Calculated properties

[r2SCAN meta-GGA] Ta at the Σ5 (310)[001] symmetric tilt grain boundary in bcc W, one solute atom per 0.79 nm² (remark: not checked against measurements): free-surface segregation energy from a substitutional site in bulk W (negative if bound) (solute at its most stable site on either fracture surface) = -0.36 eV
[LAK on r²SCAN geometries] amorphous InGaZnO4, O atom (bonded to 2 In and 1 Ga; 3.26 Å from the defect) at an O vacancy holding one H (charge -1; as H on metal; the missing O was bonded to 1 In, 1 Ga and 1 Zn; nearest metals Ga at 1.7 Å, Zn at 1.7 Å, In at 2.4 Å, Ga at 2.6 Å and In at 2.9 Å) (remark: such values missed their lab check; a learned potential made the glass; it may ionize in a larger cell; metals trap two of the electrons, and in HSE06 such forms are almost never as stable as charge +1): quadrupole coupling C_Q of ¹⁷O = 5.04 MHz